{"compound": "hexagonal AlTi4AsN2", "space_group": "No. 187", "system": "neutral Al-on-Ti antisite (site 1 of 2), 32-atom supercell, referenced to the pure elements", "method": "PET-OMat-S (machine-learned potential)", "formation enthalpy [eV]": 2.37}
{"compound": "monoclinic Ga2Ni4La2Ca", "space_group": "No. 12", "system": "(010) slab, film thickness 4.1 Å", "method": "HSE", "E_vac − EF [eV]": 2.86}
{"compound": "Hf6Zr2Ti2Se19Cl", "system": "sheet", "method": "GGA-PBEsol", "E_vac − EF [eV]": 5.09}
{"compound": "monoclinic Sb4O5Cl2", "space_group": "No. 14", "system": "S atom occupying a Cl lattice site, 1 of 8 replaced", "method": "DFT-LDA", "net μ_spin per cell [Bohr magnetons]": 1, "maximum site-projected spin moment [Bohr magnetons]": 0.428}
{"compound": "monoclinic Pt2MgSi2", "space_group": "No. 12", "system": "(100) slab, film thickness 9.9 Å", "method": "HISS", "DOS within ~0.2 eV of EF [states/eV per atom]": 0.191}
{"compound": "trigonal Pb2Ti6O", "space_group": "No. 164", "system": "(10-10) slab, film thickness 20.6 Å", "method": "DFT-LDA", "DOS within ~0.2 eV of EF [states/eV per atom]": 1.122}
{"compound": "orthorhombic Cu2NiCo5", "space_group": "No. 25", "system": "neutral Ni vacancy, 32-atom supercell, referenced to the pure elements", "method": "SevenNet-l3i5 (machine-learned potential)", "formation enthalpy [eV]": 1.31}
{"compound": "RuAgF6", "space_group": "P-31c", "method": "TM", "maximum site-projected spin moment [Bohr magnetons]": 2.011}